Simulation summary

1. surface reaction NH3_ads → NH2_ads + H_ads on Mo(321) with 1.2 × 10¹⁴ cm⁻² of preadsorbed C6H6, 1.67 nm² cell: RPBE//rev-vdW-DF2 (remark: any barrier to entering the layer is left out) energy of the activated complex relative to the reactant in the gas phase 0.06 eV
2. the reaction Rh(MeCp)(chd)* → Rh(chd)* + (MeCp)* on Rh(211) precovered with 7.9 O per nm², 1.78 nm² cell, chd: 1,3-cyclohexadiene: r2SCAN+rVV10//rev-vdW-DF2 (remark: the same calculation in rev-vdW-DF2 missed its lab check on clean surfaces' barriers; the layer rearranges into a higher form than its reference, and a lower one may exist; the slab's lower magnetic state isn't used) energy of the activated complex relative to the reactant in the gas phase -1.42 eV
3. reaction Ru(EtCp)(dmpd)* → Ru(CH3C(CH)CHC(CH2)CH3)(EtCp)* + H* on Ru(10-15) precovered with 5.9 CO per nm², 1.69 nm² cell, dmpd: 2,4-dimethylpentadienyl: r2SCAN+rVV10//rev-vdW-DF2 (remark: the same calculation in rev-vdW-DF2 missed its lab check on clean surfaces' barriers; the barrier may be too high, as the path starts above the reactants' lowest state; any barrier to entering the layer is left out) energy of the activated complex relative to the reactant in the gas phase -3.89 eV
4. reaction N2H4* → 2 NH2* on Ir(211) precovered with 1.6 (MeCp) per nm², 1.82 nm² cell: optB88-vdW//rev-vdW-DF2 (remark: the same calculation in rev-vdW-DF2 missed its lab check on clean surfaces' barriers; any barrier to entering the layer is left out) energy of the activated complex relative to the reactant in the gas phase -1.44 eV